Relaxed structures from a DFT study of the aqueous cleavage of the Si-O bond of Si(OH)3-OH by HF; 4 further explicit waters

They can include metastable forms and fragments. Learned potentials proposed many of the starting structures.

The reactants' complex (1 F, 13 H, 8 O and 1 Si atoms, singlet), relaxed in B3LYP-D4 in a continuum of water:
23
pbc="F F F"
O -2.416 -0.682 -0.739
Si -1.012 -0.467 -1.542
O -0.611 1.095 -1.775
O 0.166 -1.252 -0.705
O -1.21 -1.074 -3.051
F -2.683 0.933 1.383
O 0.118 -1.649 2.011
O 1.088 1.925 0.185
O 2.668 -0.182 -0.617
O -0.463 0.965 2.207
H -2.569 -0.136 0.068
H -0.031 1.523 -1.098
H 1.099 -0.929 -0.769
H -1.583 -1.962 -3.151
H 3.176 -0.072 -1.437
H 0.071 -1.635 1.025
H -0.627 -2.201 2.295
H 1.504 2.799 0.225
H 1.805 1.282 -0.029
H 3.273 -0.622 0.002
H -1.676 0.975 1.765
H -0.212 -0.002 2.232
H 0.126 1.367 1.516

The products' complex (1 F, 13 H, 8 O and 1 Si atoms, singlet), relaxed in B3LYP-D4 in a continuum of water:
23
pbc="F F F"
O 0.122 -2.38 0.731
Si -1.403 -1.826 0.813
O -1.592 -0.652 1.917
O -2.033 -1.477 -0.643
O -0.522 0.189 -2.113
F -2.299 -3.039 1.374
O 0.053 1.451 1.678
O 1.642 -1.074 -1.066
O -0.77 2.481 -0.733
O 2.487 0.505 1.017
H 0.734 -1.986 0.055
H -0.984 0.137 1.878
H -1.53 -0.868 -1.248
H 0.95 -0.599 -1.593
H 2.206 -1.538 -1.703
H 0.981 1.14 1.486
H -1.698 2.751 -0.658
H 2.288 -0.037 0.217
H -0.697 0.317 -3.058
H -0.627 1.081 -1.68
H -0.514 2.182 0.174
H 3.086 1.202 0.711
H 0.12 2.039 2.446

An intermediate (1 F, 13 H, 8 O and 1 Si atoms, singlet), relaxed in B3LYP-D4 in a continuum of water:
23
pbc="F F F"
O 2.171 -0.576 -0.635
Si 1.065 0.425 -1.433
O 0.871 0.266 -3.091
O 0.198 1.533 -0.508
O -0.247 -0.729 -1.171
F 2.318 1.614 -1.681
O -2.51 0.035 2.126
O 1.618 -1.444 1.893
O -0.834 -1.613 1.07
O -2.42 1.816 0.108
H 3.069 -0.212 -0.632
H 1.503 0.788 -3.605
H 0.652 2.38 -0.392
H -1.469 -0.964 1.544
H 1.913 -1.161 0.989
H -2.537 0.74 1.422
H -2.181 0.477 2.924
H 2.05 -2.297 2.053
H -0.619 -1.223 0.097
H -0.237 -1.473 -1.79
H 0.068 -1.597 1.537
H -1.481 1.691 -0.185
H -2.962 1.525 -0.641

An intermediate (1 F, 13 H, 8 O and 1 Si atoms, singlet), relaxed in B3LYP-D4 in a continuum of water:
23
pbc="F F F"
O 1.234 0.754 -0.603
Si -0.048 1.401 -1.476
O -0.954 2.62 -0.792
O -0.515 0.635 -2.879
O -1.187 0.233 -0.601
F 0.978 2.496 -2.302
O 1.161 -0.19 1.938
O 0.671 -2.838 1.429
O -1.469 0.511 1.997
O -0.684 -2.302 -0.863
H 2.093 1.142 -0.827
H -0.64 3.509 -1.008
H -0.067 0.963 -3.671
H -1.627 1.426 2.277
H 0.94 -1.921 1.681
H 1.268 0.186 1.026
H 1.903 0.146 2.462
H 1.502 -3.315 1.281
H -1.343 0.391 0.382
H -1.01 -0.759 -0.721
H -0.518 0.333 2.198
H -1.486 -2.847 -0.887
H -0.201 -2.574 -0.038
